DFT results

crystal, space group, system, theory, remark, result
Mo1 Se1 Te1, -, "ultrathin sheet, ε_biax = +4.8% in plane", HSEsol, doubtful, conduction band minimum below the vacuum level 4.72 eV
MnCoNi2 intermetallic, C2/m, -, LDA, -, mean atomic volume 9.9 Å3/atom